DFT results

| compound | space group | case | method | remark | result |
|---|---|---|---|---|---|
| amorphous HfO2 with 6.7 OH per nm² | - | reaction HfCl4 → HfCl3* + Cl* at a full inhibitor layer of butylamine (bound by BuNH2 + OH* → C4H10N* + H2O; 4.2 per nm²), less one molecule per cell,, 1.19 nm² cell, gas at 10 Pa | transition-state theory on HSE06-D3(BJ)//r2SCAN+rVV10 | not checked against measurements; an unconfirmed saddle; one patch of a glass that a learned potential made; the product can fall back, so it assumes a further step that takes 1 s; with estimated vibrations | log10 of the net rate per site in s⁻¹ at 150 °C, ignoring competing reactions -3.0; log10 of the net rate per site in s⁻¹ at 250 °C, ignoring competing reactions -2.4; log10 of the net rate per site in s⁻¹ at 350 °C, ignoring competing reactions -2.1 |
| gas-phase dissociative electron attachment e⁻ + MoCl5(NHtBu) → MoCl5⁻ + NHtBu | - | - | ωB97M-V//ωB97X-D3(BJ) | not checked against measurements; far from the other functionals; the neutral has a lower form | thermochemical reaction threshold ΔE(0 K) -3.21 eV |
| gas-phase dissociative electron attachment e⁻ + SiMe2(SMe) → SiMe(SMe)⁻ + CH3 | - | - | B2GP-PLYP-D3(BJ)//ωB97X-D3(BJ) | not checked against measurements | thermochemical reaction threshold ΔE(0 K) 1.70 eV |
| a Si dangling bond (backed by two Si and one O) near the interface of HfO2/SiO2 on Si(001) | - | 0.5 Å into the Si from interface 4, the lower (001) face of Si against SiO2, total charge 0, reaction: Si-H + NH3 → Si-NH2 + H2 | r²SCAN | one path at one site in one model; the products have a lower arrangement; only H's modes are counted; not checked against measurements | zero-point vibrational energy (ZPVE) correction to the forward barrier height, with H -0.195 eV; ZPE(TS) − ZPE(initial state), D isotope -0.138 eV; zero-point energy correction to the reverse barrier for hydrogen -0.024 eV; ΔZPE of the reverse barrier with deuterium -0.017 eV; ZPE correction to the reaction energy (H) -0.171 eV; difference in zero-point energy between products and reactants, with deuterium -0.121 eV |
| the reaction CCHCC(C)O* → CCHC* + CCO* on Ir(211) | - | - | rev-vdW-DF2 | - | C···C distance in the TS, breaking bond 2.01 Å; imaginary frequency of the transition state (magnitude, rigid slab) 485 cm^-1; total net Bader charge of the adsorbed species in the TS geometry -1.04 e; zero-point vibrational energy correction to the forward reaction barrier -0.08 eV |
| α-cristobalite SiO2(101) surface with 4.9 single silanols/nm² | - | etch step (*O)3SiF + HBr(g) → (*O)2SiBrF + *OH (HBr breaking the Si-O back bond), simulation cell of 1.63 nm² | transition-state theory on HSE06-D3(BJ)//r2SCAN+rVV10 with a CCSD(T) cluster correction | r2SCAN+rVV10 missed its lab check on barriers | log10 of the elementary-step rate per free surface site in s⁻¹ from the gas at p = 1 Torr and T = 25 °C -20.6; log10 of the elementary-step rate per free surface site in s⁻¹ from the gas at p = 1 Torr and T = 250 °C -10.9; log10 of the elementary-step rate per free surface site in s⁻¹ from the gas at p = 1 Torr and T = 600 °C -5.6; log10 of the elementary-step rate constant in s⁻¹ from the adsorbed state at T = 25 °C -15.8; log10 of the elementary-step rate constant in s⁻¹ from the adsorbed state at T = 250 °C -3.9; log10 of the elementary-step rate constant in s⁻¹ from the adsorbed state at T = 600 °C 2.4 |
| the reaction C6H6* → cyclo[CCHCHCHCHCH]* + H* on Si-terminated tetragonal MoSi2(112) precovered with 16.9 Si per nm² | - | 1.24 nm² cell | RPBE//rev-vdW-DF2 | not checked against measurements; the surface itself rearranges; the layer rearranges into a lower form than its reference; the layer has a lower arrangement that the search missed | reaction energy at infinite separation of the adsorbed species -0.95 eV |
| electron-induced heterolytic cleavage CHClBr2 → CClBr2⁺ + H⁻ in the gas phase | - | - | PBE0-D3(BJ)//ωB97X-D3(BJ) | not checked against measurements | thermochemical reaction threshold ΔE(0 K) 11.08 eV |
| cyclo[C(C(CH)(CH3))CHCHC(CH3)CHCH]* + O* → cyclo[C(C(CH)(CH3))CHCHC(CH2)CHCH]* + OH* on Ru(10-11) | - | - | rev-vdW-DF2 | not checked against measurements | reaction energy at infinite separation of the adsorbed species 0.03 eV |
| Ge-I | - | V_Ge, at the measured lattice, charge -3, spin 1/2, about C1 symmetry, nucleus: Ge with 4 Ge at 2.45 to 2.49 Å, 4.31 Å from the atom with the most spin | HSE | probably depends on the cell's size; sensitive to the k-mesh; the isotropic part lacks core polarization | germanium-73 hyperfine tensor eigenvalue closest to zero -7.10 MHz; ⁷³Ge principal hyperfine coupling constant of intermediate magnitude -7.38 MHz; ⁷³Ge A-tensor eigenvalue of largest magnitude -13.9 MHz |
| Ru-site Ni at the [1-10] symmetric tilt Σ3 (112) grain boundary in CsCl-type RuAl | - | solute at the most compressed Ru site of the GB, 1 atom per 0.87 nm² | r²SCAN | not checked against measurements; the host has moments that may be an artifact | E_seg vs. substitutional solute in bulk RuAl (E_seg < 0: segregation favored) 0.26 eV |
| gaseous 1-C4F8 | - | name: octafluoro-1-butene | PBE0-D3(BJ)//ωB97X-D3(BJ) | not checked against measurements | vertical electron detachment energy of the anion 2.21 eV |
| amorphous WO3 with 4.1 OH/nm² (model of the native oxide on W) | - | reaction O-H* + HfI4 → O-HfI3* + HI, A = 1.46 nm² per cell | optB88-vdW//r2SCAN+rVV10 | r2SCAN+rVV10 missed its lab check on barriers; one patch of a glass that a learned potential made | reaction barrier from the adsorbed state 0.61 eV; ΔE‡ relative to the separated reactants -0.74 eV |
| alpha-Al2O3 | R-3c | (V_O + F_O) complex, at the lowest point of the migration energy curve | GGA-PBEsol | a rival form or path lies close; not checked against measurements | ΔV_rel (q = +1, EF = EV) -0.2 Å³; trace of the relaxation volume tensor for q = +1, EF at the CBM 8.0 Å³ |
| gaseous hexafluoroacetylacetone (enol) (Hhfac) | - | C atom (bonded to O and 2 C; C-O 1.31 Å, C-C 1.36 to 1.52 Å), gas phase, single molecule | r2SCAN ΔSCF on r2SCAN+rVV10 geometries | - | C 1s ionization potential (IP, relative to vacuum, aligned to one experimental line) 294.33 eV; C 1s binding energy shift relative to C bonded to 4 H in gas-phase CH4 3.49 eV; C 1s CLS in the initial-state approximation, relative to C bonded to 4 H in an isolated CH4 molecule 4.65 eV; final-state contribution to the C 1s core-level shift relative to C bonded to 4 H in gas-phase CH4 -1.16 eV |
| polar orthorhombic ZrO2 (space group Pca2₁) | - | +1% biaxial strain in the (011) plane of the film | r²SCAN | not checked against measurements | ⟨ε^S⟩, static relative permittivity 26.9; through-thickness static dielectric constant at fixed strain 28.8; average high-frequency dielectric constant ε∞ 5.03; static dielectric constant along the long a axis at fixed strain 22.5; b-axis static k value at fixed strain 29.1; static dielectric tensor component ε33 at fixed strain, with 3 along the polar axis c 29.2 |